Simulation summary

At the PBEsol+DMFT level, molybdenum monoarsenide (P-6m2) shows a largest lasting moment of a d shell in the paramagnet of 0.095 μB, a largest instantaneous moment of a d shell of 1.748 μB and a mass enhancement of the quasiparticles of 1.109.